{"compound": "amorphous InGaZnO4 of low density (4.75 g/cm³)", "system": "Zn atom (bonded to 5 O at 1.90 to 2.37 Å), defect-free, quenched sample 2", "method": "r²SCAN with semicore states", "remark": "such values missed their lab check; a learned potential made the glass", "C_Q(⁶⁷Zn) [MHz]": 15.9}
{"compound": "AlN(0001) with every outermost Al atom capped, 75% by NH2 and 25% by NH3", "system": "reaction N-H* + Ru(PhEt)(Et-chd) → N-Ru(PhEt)(Et-chd·H)* (Ru(PhEt)(Et-chd) = (1-ethyl-1,4-cyclohexadiene)(ethylbenzene)ruthenium), 1.00 nm² surface unit cell", "method": "rev-vdW-DF2//r²SCAN+rVV10", "remark": "r2SCAN+rVV10 missed its lab check on barriers; a lower path may exist; the polar slab has an unscreened field", "ETS relative to the separated reactants [eV]": 1.94}
{"compound": "cubic carbon", "space_group": "No. 227", "system": "interstitial H atom (H(i)), minimum-energy configuration at every charge state", "method": "DD-r²SCAN", "lowest principal value of the elastic dipole tensor for q = +1, EF = E_VBM (positive = expansive) [eV]": 5.3, "elastic dipole tensor, middle principal component, q = +1, EF at VBM, positive if the defect expands the lattice [eV]": 5.6, "P_max(q = +1, EF = E_VBM), largest eigenvalue of the elastic dipole tensor (positive = expansion) [eV]": 21.6}
{"compound": "fluorinated (-111) surface of monoclinic HfO2 with 18.3 F atoms per nm²", "system": "surface O atom (bonded to 3 Hf; 3.2 Å below the adsorbate-free surface's top heavy atom; one of 2 alike) beside intact adsorbed SiMe3(NMe2), 0.76 nm⁻² coverage", "method": "r²SCAN+rVV10", "remark": "the surface is metastable, as it has a lower form; a bond of the surface opens", "shortest O-Hf bond distance [Å]": 2.01, "maximum O–Hf bond length [Å]": 2.07}
{"compound": "aqueous cleavage of the Si-C bond of Si(OH)3-CH2SiH3 (a cluster model of SiC or SiCO) by HF with H3O⁺", "system": "direct mechanism without adduct formation, not the lowest-energy route found, 3 extra explicit waters, 1 mol L⁻¹ pre-associated etchant", "method": "LC-ωPBE-D3(BJ)/SMD//B3LYP-D4", "remark": "this method missed its lab check", "activation free energy at 25 °C (largest rise from the reactants or any earlier minimum) [kJ mol⁻¹]": 152.8}
{"compound": "the gas-phase dissociation ZnEt(SH) → Zn(SH) + C2H5", "method": "B2GP-PLYP-D3(BJ)//ωB97X-D3(BJ)", "remark": "not checked against measurements", "bond dissociation energy D_0 [eV]": 2.82}
{"compound": "BH2N(C(CH3)(NCH3))(CH3) on a (111)-oriented Cu surface", "method": "detailed balance with unit sticking on r²SCAN+rVV10//rev-vdW-DF2", "remark": "the same calculation in rev-vdW-DF2 missed its lab check on binding energies", "desorption rate constant at 200 °C, log10(k/s⁻¹)": 1.1, "desorption rate constant at 300 °C, log10(k/s⁻¹)": 4.3, "desorption rate constant at 400 °C, log10(k/s⁻¹)": 6.4}
{"compound": "clean Ru(0001)", "system": "reaction Ru(dmbd)(CO)3 → Ru(dmbd)(CO)3* (between the inhibitors; Ru(dmbd)(CO)3 = tricarbonyl(2,3-dimethylbutadiene)ruthenium) at a full inhibitor layer of aniline (bound by aniline → C6H6N* + ½ H2; 1.9 per nm²), supercell area 1.57 nm², p_gas = 10 Pa", "method": "transition-state theory on rev-vdW-DF2//r²SCAN+rVV10", "remark": "not checked against measurements; from a constrained structure, not a true saddle; other bonds change too; the top may be a constrained point on the way into the layer; with estimated vibrations", "base-10 logarithm of the per-site net rate in s⁻¹ at 150 °C, assuming no competing reactions": -0.9, "base-10 logarithm of the per-site net rate in s⁻¹ at 250 °C, assuming no competing reactions": -1.2, "base-10 logarithm of the per-site net rate in s⁻¹ at 350 °C, assuming no competing reactions": -1.4}